First-principles data

r²SCAN+DMFT at 600 K with no U on the anions, paramagnetic, at long wavelengths gives SrV2O6 (space group Pnma) a zero-frequency electronic refractive index n(0) within DMFT of 2.25.
r²SCAN+DMFT at 600 K with a U on the anions, paramagnetic, at long wavelengths predicts that rhombohedral GaVO3 (space group R-3, #148) (double counting: following, bands: r2scan, kelvin: 600, wavelength: 633) has a zero-frequency electronic refractive index n(0) within DMFT of 1.96.
r²SCAN+DMFT at 600 K with a U on the anions, paramagnetic, at long wavelengths gives triclinic Na2Ni3O5 (space group P-1, #2) (double counting: following, bands: r2scan, kelvin: 600, wavelength: 633) a zero-frequency electronic refractive index n(0) within DMFT of 2.16.
PBEsol+DMFT at 600 K with J = 0.6 eV and no U on the anions, paramagnetic, at long wavelengths gives CoAl3O6 (space group R3) (j: 0.6, double counting: following, bands: pbesol, kelvin: 600, wavelength: 633) a zero-frequency electronic refractive index n(0) within DMFT of 2.19.